Computed values

AcAgAs2 (P4/nmm) by r2SCAN => calculated Eg 0.00 eV